Computed values

CrFeCo4Al2 in R-3m
functional: DFT-PBEsol
volume: 11.2 Å³ per atom

NbZn2Tl in P4/mmm
functional: DFT-PBEsol
volume: 16.8 Å³ per atom